Task: estimate the r²SCAN result for interstitial H near the interface of Si3N4 on Si(111) (0.3 Å into the Si from interface 1, bonded to 1 N at charge +1, bonded to 1 Si at charge -1) (remark: one site in one model; one charge is only metastable; the same calculation in HSE06 missed its lab check).
Answer: transition level above valence band of Si (0/-1) 1.07 eV

Task: estimate the r²SCAN result for O interstitial near the Si2N2O–Si(001) interface (0.3 Å into the Si from interface 2, bonded to 2 Si at charge 0, bonded to 2 Si at charge -2) (remark: one site in one model; one charge is only metastable; the defect moves or rebonds away from this site; the same calculation in HSE06 missed its lab check).
Answer: transition level above valence band of Si (0/-2) 1.19 eV